Formula & Case & Method & Remark & Result \\
\hline
Si on Ga's site with added H near the interface of Al2O3 on GaN(0001) & 6.1 Å into the GaN from interface 1, the Ga face, (0001), of GaN against Al2O3 & HSE06 & one site in one model; one charge is only metastable; the passivant doesn't stay bonded at the defect; this method missed its lab check & transition level above valence band of GaN (+2/+1) 3.46 eV \\
N vacancy near the pseudomorphic Al$_{0.25}$Ga$_{0.75}$N/GaN(0001) interface & 1.6 Å into the Al0.25Ga0.75N from interface 2, the N face, (000-1), of GaN against Al0.25Ga0.75N & HSE06 & one site in one model; one charge is only metastable; this method missed its lab check & transition level above valence band of GaN (0/-1) 3.28 eV \\
interstitial hydrogen close to the interface between Al$_2$SiO$_5$ and GaN(0001) & 5.0 Å into the amorphous Al2SiO5 from interface 1, the Ga face, (0001), of GaN against Al2SiO5, bonded to 1 O at charge +1, bonded to 1 Si at charge -1 & HSE06 & one site in one model; a metastable level; the H stays a proton, with its electrons on the stack's own atoms; this method missed its lab check & transition level above valence band of GaN (0/-1) 1.15 eV; transition level below conduction band of GaN (0/-1) 2.06 eV; transition level above valence band of amorphous Al2SiO5 (0/-1) 2.01 eV; transition level below conduction band of amorphous Al2SiO5 (0/-1) 3.71 eV \\
near-interface Ga vacancy in a pseudomorphic Al$_{0.5}$Ga$_{0.5}$N/GaN(0001) heterostructure & 6.2 Å into the GaN from interface 1, the Ga face, (0001), of GaN against Al0.5Ga0.5N, at a site bonded to 4 N & TASK & one site in one model; one charge is only metastable; the defect moves or rebonds away from this site; the same calculation in HSE06 missed its lab check & transition level above valence band of GaN (+4/+3) -0.39 eV \\
F_N near the Si$_3$N$_4$/GaN heterointerface on the polar faces & 3.2 Å into the GaN from interface 1, the Ga face, (0001), of GaN against Si3N4 & HISS & one site in one model; a metastable level in HSE06; the same calculation in HSE06 missed its lab check & transition level above valence band of GaN (+2/+1) 3.13 eV; transition level above valence band of GaN (+1/0) 2.86 eV \\
V_O defect in the interface region of SiO$_2$ on GaN(1$\bar{1}$00) & 0.7 Å into the amorphous SiO2 from interface 1 & TASK & one site in one model; one charge is only metastable; the same calculation in HSE06 missed its lab check & transition level above valence band of GaN (+2/+1) -0.08 eV \\
interstitial hydrogen close to the interface between HfO$_2$ and GaN(0001) & 1.3 Å into the amorphous HfO2 from interface 1, the Ga face, (0001), of GaN against HfO2, bonded to 1 O at charge +1, bonded to 2 Hf at charge -1 & r²SCAN & one site in one model; one charge is only metastable; includes a wider rearrangement of the stack; not converged with the cell's size; the same calculation in HSE06 missed its lab check & transition level above valence band of GaN (+1/-1) 2.48 eV \\